Calculated properties

Within RPA@r2SCAN, CoGe (space group No. 62) is found to have a formation enthalpy of -0.12 eV atom⁻¹.

Within LDA, Ge5STe4 (space group No. 166) (remark: doubtful: it includes the strain energy of another functional's geometry) is found to have a formation enthalpy of -0.08 eV atom⁻¹.

Within r2SCAN, Sn2Ge2STeSe2 (space group No. 6) (remark: doubtful: it includes the strain energy of another functional's geometry) is found to have a formation enthalpy of -0.28 eV atom⁻¹.

Within LDA, Au2MgBaSi2 (space group No. 164) (remark: doubtful: it includes the strain energy of another functional's geometry) is found to have a formation enthalpy of -0.55 eV atom⁻¹.

Within r2SCAN, ScLiTe2 (space group No. 156) is found to have a formation enthalpy of -1.37 eV atom⁻¹.

SnCu2S2Se (space group No. 44) was studied in PBEsol, where its formation enthalpy equals -0.34 eV atom⁻¹.

C2H3AgClN (space group No. 11) was studied in r2SCAN+D3(BJ), where its formation enthalpy equals -0.10 eV atom⁻¹.

MoK2Br6 (space group No. 148) was studied in r2SCAN (remark: doubtful: it includes the strain energy of another functional's geometry), where its formation enthalpy equals -1.42 eV atom⁻¹.